We ran r2SCAN+rVV10 on rescaled rev-vdW-DF2 geometries on a layer of atomic O on the Al/Sc-terminated Al3Sc(111) surface (O coverage of 4.6 atoms/nm²) (remark: the same calculation in rev-vdW-DF2 missed its lab check on pure metals) and found that its mean adsorption energy per O atom (O taken from gaseous H2O minus H2, negative if exothermic) is -2.45 eV.

When a layer of atomic O on the Si-terminated IrSi(011) surface (axes b < a < c, 5.1 O atoms/nm²) is calculated with r2SCAN+rVV10 on rescaled rev-vdW-DF2 geometries (remark: the same calculation in rev-vdW-DF2 missed its lab check on pure metals; the layer reconstructs the surface, and other reconstructions may be lower; metastable, as a structure with a displaced host atom lies lower), the mean adsorption energy per O atom (O taken from gaseous H2O minus H2, negative if exothermic) is -0.22 eV.

When a layer of atomic O on the Al-terminated Al3Ti(110) surface (O coverage of 10.0 atoms/nm²) is calculated with r2SCAN+rVV10 on rescaled rev-vdW-DF2 geometries (remark: the same calculation in rev-vdW-DF2 missed its lab check on pure metals; the layer reconstructs the surface, and other reconstructions may be lower; metastable, as a structure with one of the layer's atoms under the surface lies lower), the mean adsorption energy per O atom (O taken from gaseous H2O minus H2, negative if exothermic) is -1.96 eV.

When a layer of atomic O on the Si-terminated NiSi2(111) surface (O coverage of 5.9 atoms/nm²) is calculated with r2SCAN+rVV10 on rescaled rev-vdW-DF2 geometries (remark: the same calculation in rev-vdW-DF2 missed its lab check on pure metals; the layer reconstructs the surface, and other reconstructions may be lower; metastable, as a structure with a displaced host atom lies lower), the mean adsorption energy per O atom (O taken from gaseous H2O minus H2, negative if exothermic) is -0.45 eV.